DFT results

rev-vdW-DF2 predicts that a parallel bilayer of H-WTe2 on GaS midway between AbbA BcB and AbbA CaC stacking (site order bottom to top, uppercase = anion, coherently strained layers) (remark: not checked against measurements) has an out-of-plane potential difference (top minus bottom, in vacuum) of 12.0 mV.

optB86b-vdW gives a bilayer of HfSSe (Se-Hf-S from the bottom) on HfSe2 in AbC CaB stacking (sites lettered from the bottom, anions in capitals, strained to a common lattice) (remark: not checked against measurements) an out-of-plane potential difference (top minus bottom, in vacuum) of 40.7 mV.

rev-vdW-DF2 predicts that monolayer PtSSe on monolayer PtSe2, Se-Pt-S from the bottom, in AbC CbA stacking (site order bottom to top, uppercase = anion, coherently strained layers) (remark: not checked against measurements) has an out-of-plane potential difference (top minus bottom, in vacuum) of -703.1 mV.

HSE06-D3(BJ) on r2SCAN+rVV10 geometries predicts that a 4-layer stack of GaSe in AbbA BccB CbbC BaaB stacking (sites lettered from the bottom, anions in capitals) (remark: not checked against measurements) has an out-of-plane potential difference (top minus bottom, in vacuum) of -30.5 mV and a 2D electric polarization along the upward surface normal of -0.270 pC/m.

rev-vdW-DF2 predicts that a bilayer of GaSe-type Ga2SeTe (Te-Ga-Ga-Se from the bottom) on SnSe2 midway between AbC AccA and AbC BaaB stacking (site order bottom to top, uppercase = anion, coherently strained layers) (remark: not checked against measurements; rough, as the gap is nearly or fully closed) has an out-of-plane potential difference (top minus bottom, in vacuum) of 107.5 mV.